Calculated properties

A Ga atom (with a share of the trapped electrons; neighbours O at 1.90, 1.92 and 1.95 Å; nearest metal Zn at 2.55 Å; 1.58 Å from the defect) at an O vacancy (charge 0; the missing O was bonded to 1 Ga and 2 Zn; nearest metals Ga at 1.6 Å, Zn at 1.7 Å, Zn at 2.1 Å, Zn at 2.9 Å and Ga at 3.0 Å) in amorphous InGaZnO4 of low density (5.24 g/cm³) was studied in LAK ΔSCF on r2SCAN geometries (remark: not checked against measurements; a learned potential made the glass; includes a lasting rearrangement of the glass), where its Ga 2p BE shift vs. mean Ga BE of the defect-free film equals -0.61 eV.